Calculated properties

With DFT-LDA, we obtain for BaSn2Te3 (space group C2/c, No. 15) (remark: doubtful) an effective mass of electrons of 0.13 mₑ.
With BEEF-vdW, we obtain for TaMoReS6 (space group Cm) an effective mass of electrons of 1.01 mₑ.
Calculations on a freestanding sheet of AsSe2 (space group C2, No. 5) (1 layer) with rVV10 yield an effective mass of electrons of 0.55 mₑ.
Calculations on a freestanding sheet of YGaI4 (space group C2/m, No. 12) (3 layers) with rVV10 (remark: doubtful: the result may have an error that comes from the set-up or the analysis) yield an effective mass of electrons of 0.61 mₑ.